Calculated properties

| Crystal | Case | Method | Remark | Infrared intensity (per cell, field normal to the surface) [km/mol] |
|---|---|---|---|---|
| hydroxylated (101) face of α-cristobalite SiO2 with 4.9 OH nm⁻² present as single silanols | band of the bend of CH bonded to two O (mixed with the antisymmetric O-C stretch of CH bonded to two O; the higher in wavenumber of 2 such; one mode per cell) at the reacting site after the step O-Ru(C5H5)* + HCOOH → O-Ru(O2CH)* + CpH (earlier: RuCp2 binds at O-H and loses Cp as CpH), cell area 1.6 nm² | rev-vdW-DF2 | not checked against measurements; the product may have lower forms | 0.5 |